Ag3Cu3Sn2 in Pmmm
functional: TM
remark: doubtful: it includes the strain energy of another functional's geometry
formation energy: 0.0 eV per atom

AgCuIn4 in C2/m
functional: HSE
remark: doubtful: it includes the strain energy of another functional's geometry
formation energy: 0.0 eV per atom

V2PdAuNi8 in P-4m2
functional: RPA@r²SCAN
remark: doubtful: it includes the strain energy of another functional's geometry
formation energy: -0.1 eV per atom

Ga3TiSn2N2 in P3m1
functional: r²SCAN+SOC
formation energy: -0.2 eV per atom

Nb4AgAlC2 in P-6m2
functional: r²SCAN
formation energy: -0.5 eV per atom

Mn2InN in P63/mmc
functional: SevenNet-0 (machine-learned potential)
remark: not the ground state
formation energy: -0.1 eV per atom

TaPt2Ni in Pmmn
functional: r²SCAN
formation energy: -0.7 eV per atom

CaTiN2O8 in P-3
functional: HSE
remark: doubtful: it includes the strain energy of another functional's geometry
formation energy: -1.2 eV per atom

Z-phase NbCrN
functional: GGA-PBEsol
formation energy: -0.9 eV per atom

SrTlO6Br in P312
functional: GGA-PBEsol
remark: doubtful: two programs disagree under PBEsol
formation energy: -0.8 eV per atom

Ru2As3P in Pm
functional: HSE
remark: doubtful: it includes the strain energy of another functional's geometry
formation energy: -0.7 eV per atom

TiZrN2 in P-6m2
functional: r²SCAN
formation energy: -1.8 eV per atom

BaAg2HfSe4 in I222
functional: GGA-PBEsol
formation energy: -1.0 eV per atom

LaPdPtGe2 in I-4m2
functional: GGA-PBEsol
formation energy: -0.9 eV per atom

MnAl2Ge in Cmcm
functional: GGA-PBEsol
formation energy: -0.2 eV per atom

RbPbCl3 in I4/mcm
functional: MACE-MPA-0 (machine-learned potential)
formation energy: -1.6 eV per atom

SbSe2 in P63/mmc
functional: PET-MAD-S 1.6 (machine-learned potential)
remark: doubtful: it includes the strain energy of another functional's geometry
formation energy: 0.0 eV per atom

Cs3OsS4 in I4/mmm
functional: DFT-LDA
remark: doubtful: it includes the strain energy of another functional's geometry
formation energy: -0.8 eV per atom

Ti2SiGeO8 in I-4m2
functional: TPSS
formation energy: -2.5 eV per atom

RbCrS2O8 in P-3
functional: r²SCAN
formation energy: -1.9 eV per atom

Sc2Fe7 in C2/m
functional: GGA-PBEsol
formation energy: -0.1 eV per atom

Mg2TeS5 in C2/c
functional: HSE
remark: doubtful: it includes the strain energy of another functional's geometry
formation energy: -0.6 eV per atom

VCr2B4 in Immm
functional: MACE-MPA-0 (machine-learned potential)
formation energy: -0.6 eV per atom

BaPt3Cu2 in P6/mmm
functional: TM
formation energy: -0.4 eV per atom